According to HSE06, InNTi₃ (Cmmm) (remark: doubtful: it includes the strain energy of another functional's geometry) has a ΔE_f of -0.93 eV per atom. At the PBEsol level, Cu₇V (Fm3̄m) shows a ΔE_f of 0.15 eV per atom. According to PBEsol, Na2Ag3F4Br (Cm) has a ΔE_f of -1.42 eV per atom. According to LDA, IrLu₂Ni₃ (R3̄m) (remark: doubtful: it includes the strain energy of another functional's geometry) has a ΔE_f of -0.62 eV per atom. At the rSCAN level, HfIrPdIn (F-43m) shows a ΔE_f of -0.74 eV per atom. At the HSE06 level, AsAu₃S₄ (Pmn2₁) (remark: doubtful: it relaxed to a cell whose proportions differ from the given one's by over 8%) shows a ΔE_f of 0.03 eV per atom. At the PBEsol level, AlAuHf (F4̄3m) shows a ΔE_f of -0.53 eV per atom. According to LDA, AgCdGaSe3 (Cm) (remark: doubtful: it includes the strain energy of another functional's geometry) has a ΔE_f of -0.40 eV per atom. At the r2SCAN level, Ru₂Y₂Zn (Immm) shows a ΔE_f of -0.37 eV per atom. According to vdW-DF3-opt1, Mo3S3Se2Te (Cm) has a ΔE_f of -0.80 eV per atom. According to r²SCAN+D3(BJ), HfS₄W (P6̄m2) has a ΔE_f of -1.24 eV per atom. According to PBEsol, CdMg₆O₈Zn (P4/mmm) has a ΔE_f of -2.33 eV per atom. At the PBEsol level, AsGePZn (Cc) shows a ΔE_f of -0.17 eV per atom. According to HSE06, Mo₃Si₄Ti₃ (Amm2) (remark: doubtful: it includes the strain energy of another functional's geometry) has a ΔE_f of -0.66 eV per atom. According to r2SCAN, Sc4HfZrIn2 (I4/mmm) has a ΔE_f of -0.30 eV per atom. According to r2SCAN, AsOBr (P4/nmm) (remark: doubtful: it includes the strain energy of another functional's geometry) has a ΔE_f of -0.73 eV per atom. According to r2SCAN, Au₃Cu (Pmm2) has a ΔE_f of 0.02 eV per atom. Measurements on Au3Cu (phase not stated) find a formation enthalpy of -16.1 kJ/mol (298 K). At the r2SCAN level, Ag₂CdZr (I4̄m2) shows a ΔE_f of -0.03 eV per atom. According to LDA, C₂Hf₂NbTi (Pm) (remark: doubtful: it includes the strain energy of another functional's geometry) has a ΔE_f of -0.63 eV per atom. According to BEEF-vdW, Be₃Hg₂S₂Te₃ (Imm2) has a ΔE_f of -0.27 eV per atom. According to BLYP, KNa₃O₁₀S₄ (Pm) (remark: doubtful: it includes the strain energy of another functional's geometry) has a ΔE_f of -1.52 eV per atom. According to HSE06, MoPd₂ (Immm) (remark: doubtful: it includes the strain energy of another functional's geometry) has a ΔE_f of -0.11 eV per atom. At the MACE-MPA-0 (machine-learned potential) level, NaO₂Rb (Imm2) shows a ΔE_f of -1.11 eV per atom. According to r2SCAN, NiTi₂Zr (P4/mmm) has a ΔE_f of -0.15 eV per atom.